DFT results

When Li3TbBi2 [P-3m1] is calculated with r2SCAN, the wavelength (dip in reflectance) is 510 nm and the reflectance (dip in reflectance) is 39 %.